Calculations on Ge3SiO8 (P2/m) with DFT (PBEsol) yield a hole effective mass (harmonic mean over directions) of 1.258 m_0.